DFT results

WMoO6 (space group Amm2), +3% uniaxial strain along [010] by r2SCAN => strain energy 3.847 meV/atom, axial stress under uniaxial loading (tensile positive) 3.022 GPa
NiCu2Se3 (space group No. 187) by HSE06 => computed bandgap 0.00 eV
ReIrLi2O6 (space group No. 146) by r2SCAN => computed Eg (direct) 0.595 eV
HfN (space group No. 194) by r2SCAN => second-order elastic constant C33 597.6 GPa, second-order elastic constant C44 128.0 GPa, Poisson's ratio from the Hill-averaged bulk and shear moduli 0.248, speed of sound (longitudinal, polycrystalline) 6.091 km s⁻¹, polycrystalline transverse sound velocity 3.526 km s⁻¹, Debye temperature ΘD from the average sound velocity 516.1 K; vs observed: HfN (B1, Fm-3m): Debye temperature = 421 K (calorimetric, computed per mole of metal atoms, not per mole of all atoms, low-temperature specific heat); HfN (cubic, Fm-3m): Poisson's ratio = 0.25
ZrAgS2 (space group No. 160) by LDA => lowest optical-branch frequency at the BZ center (negative for an imaginary mode) 69.91 1/cm
WRuO5 (space group No. 38) by PBE (remark: doubtful: it includes the strain energy of another functional's geometry) => enthalpy of formation -1.56 eV per atom
SnTiC2 (space group R-3m), -1.2% biaxial strain in the (0001) plane by PBEsol => computed bandgap 0.00 eV
Al4Se3S (space group No. 156) by LDA => computed Eg (direct) 2.012 eV